Ba2CaO3 in P-3m1
functional: PBEsol
compression modulus: 85 GPa

CdN4H8Cl2 in C2/m
functional: PET-OMat-S+D3(BJ) (machine-learned potential)
compression modulus: 24 GPa

Co2La6Pd in P-31m
functional: PBEsol
compression modulus: 22 GPa

KSe2V in P6_3/mmc, lattice parameters set to KNbSe2 values
functional: PBEsol
compression modulus: 45 GPa

CGe2Mn2Zr2 in I4/mmm
functional: SevenNet-l3i5 (machine-learned potential)
compression modulus: 105 GPa

KAuCdTe2 in P2/c
functional: PET-MAD-S 1.6 (machine-learned potential)
compression modulus: 17 GPa

La4MoSbSe2 in P2/m
functional: PBEsol
compression modulus: 60 GPa

B2 PdAl in Pm-3m
functional: PBEsol
compression modulus: 171 GPa